According to GGA-PBEsol, Os2LaB2 (#70) has an electronic density of states near the Fermi level (within about 0.4 eV) of 0.447 states/eV per atom. According to PBEsol+D3, the (010) surface of Cd2Zn3Se2Te3 (Cm) (4.3 Å film) has an IP of 5.5 eV. According to vdW-DF-cx, Y_La in In5CoLa (#123) (1 in 4) (remark: doubtful: it includes the strain energy of another functional's geometry) has a substitution energy E_sub of 0.1 eV. According to r²SCAN, the (100) facet of BiAu2Pd2 (#127) (7.2 Å film) (remark: doubtful: the cells may differ in a second way, such as a distortion that only some of them made, so their differences needn't come from the stated change) has a surface energy per unit area of 0.8 J/m2. According to HLE16, BiLi3O4 (#69) has a strong-absorption edge at α = 10 × 10⁴ cm⁻¹ of 2.237 eV, a reflectivity R(λ = 589 nm) of 18.72 %, an index of refraction n for 589 nm light of 2.445, a 589 nm extinction coefficient of 0.404, an index of refraction n for 193 nm light of 1.175 and a 193 nm extinction coefficient of 0.899. At the SG4 level, the (10-10) surface of RuRh3 (P63/mmc) (9.3 Å film) shows a surface energy per unit area of 2.7 J/m2. According to HSE06, ZnCd2MgSe4 (#156) has a V/N of 27 Å^3/atom. According to LDA, a sheet of InSbS (C2/m) (2 layers) has an energy of cleavage of 0.2 J/m2. According to r²SCAN, SnPt8 (#139) has an electronic density of states near the Fermi level (within about 0.2 eV) of 0.941 states/eV per atom. According to r²SCAN, the (110) facet of MgNaCsO2 (#15) (10.0 Å film) has an electron affinity χ of 0.5 eV. According to LAK, dicobalt carbide (#58) has an electronic density of states near the Fermi level (within about 0.4 eV) of 0.979 states/eV per atom. At the GGA-PBEsol level, the (110) surface of MnCo2Al (Fm-3m) (4.0 Å film) shows a ⟨dNN⟩ of 2.345 angstrom, a height difference between the highest and lowest nuclei in the film of 2.321 angstrom and a shortest interatomic distance of 2.311 angstrom. According to GGA-PBEsol, the (11-20) surface of IrCo4Ni3 (P3m1) (6.3 Å film) has a surface energy per unit area of 2.7 J/m2. According to LDA (VWN), Zn2Pd3AgMg2 (#69) has a calculated Eg of 0.0 eV. According to GGA-PBEsol, the (101) facet of Ag4Au5Ge (#123) (8.6 Å film) has a surface energy per unit area of 1.1 J/m2. At the r2SCAN+SOC level, AlRh4Ca2Si3 (#21) shows an electronic density of states near the Fermi level (within about 0.4 eV) of 0.421 states/eV per atom. At the GGA-PBEsol level, a neutral C interstitial in ZrTaC2 (C2/m) (32-atom cell) shows a greatest distance moved by any host atom of 0.331 angstrom. According to r²SCAN, B_C (next to 3 V and 3 Zr) in In2VZr3C2 (#156) (1 in 8) (remark: doubtful: the cells may be in different spin or electronic states, so their differences needn't come from the stated change) has an electronic density of states near the Fermi level (within about 0.4 eV) of 0.367 states/eV per atom and a total magnetization of the cell of 1.633 μB. According to BEEF-vdW, a neutral Ge vacancy (site 4 of 9) in Sn3Ge9Si2 (P1) (28-atom cell, from the pure elements) (remark: doubtful: it includes the strain energy of another functional's geometry) has an E_form of 1.3 eV. At the PBEsol+DMFT level, the (110) facet of AgAuMn (#107) (4.7 Å film) shows a calculated Eg of 0.0 eV. According to r²SCAN, Te_Cu (site 1 of 2) in enargite-type Cu3SbS4 (1 in 12) has an electronic density of states near the Fermi level (within about 0.4 eV) of 0.384 states/eV per atom. At the HSE06 level, the (010) facet of CrNa2F4 (#14) (4.7 Å film) shows a ⟨dNN⟩ of 2.036 angstrom, a height difference between the highest and lowest nuclei in the film of 2.758 angstrom and a shortest interatomic distance of 1.951 angstrom. At the r2SCAN-L level, the (100) surface of SrAu5Zn (I-4m2) (10.7 Å film) (remark: doubtful) shows an electronic density of states near the Fermi level (within about 0.2 eV) of 0.304 states/eV per atom. According to r²SCAN, V_Pd^0 in Pd2Pt9Ti (#123) (24-atom cell) has a mean radial shift ⟨Δr⟩ of the defect's first neighbours (negative if inward) of -0.043 angstrom and a greatest distance moved by any host atom of 0.076 angstrom. At the HSE06 level, the (101) facet of silver tetrabromomercurate (#121) (5.4 Å film) shows a calculated Eg of 3.2 eV. At the HSE06 level, the (010) facet of Ni2CoVSi5 (#44) (7.6 Å film) shows an electronic density of states near the Fermi level (within about 0.2 eV) of 0.336 states/eV per atom. According to GGA-PBEsol, the (010) surface of SrInSn4 (Immm) (14.0 Å film) has a ⟨dNN⟩ of 3.066 angstrom, a height difference between the highest and lowest nuclei in the film of 13.58 angstrom and a shortest interatomic distance of 2.959 angstrom. At the AM05 level, Ir_Ag in orthorhombic silver aluminate (1 in 8) (remark: doubtful: it includes the strain energy of another functional's geometry) shows a substitution energy E_sub of 2.8 eV. According to GGA-PBEsol, Ag_Ni in L10 CuNi (1 in 16) has a substitution energy E_sub of 0.5 eV. At the TASK level, the (11-20) facet of Ac2S2Te (#164) (9.7 Å film) shows an electron affinity χ of 1.1 eV. At the r²SCAN level, Al2Ti6N (#164) shows a unit-cell parameter a of 5.782 angstrom and a c lattice constant of 4.695 angstrom. At the GGA-PBEsol level, a film with its surfaces parallel to the (100) planes of SnInAu2 (about 8 Å thick ({11-20} on the underlying hexagonal axes), with Ag for the outermost In) shows an electronic density of states near the Fermi level (within about 0.2 eV) of 0.376 states/eV per atom.